crystal, space group, theory, remark, result
Tl6TeO6, R-3, r2SCAN, -, nearest neighbours (Te–O) 1.95 Å; nearest neighbours (Tl–O) 2.47 Å
Ca4GeSi, R-3m, r²SCAN + SOC, "The undoped crystal's own electrons and holes change the coefficient by 10 μV/K or more up to 10¹⁹ per cm³ at 600 K and up to 10²⁰ at 900 K, and the second set's often at heavier doping and lower temperature too. Those values, of which some even have their sign reversed, hang on the gap, and on giving electrons and holes the same relaxation time. r2SCAN usually makes a gap too narrow. HSE06 gives these bands a gap of 0.99 eV", undoped conductivity over relaxation time (600 K) 0.017 ×10¹⁸ per Ω m s; undoped conductivity over relaxation time (900 K) 0.34 ×10¹⁸ per Ω m s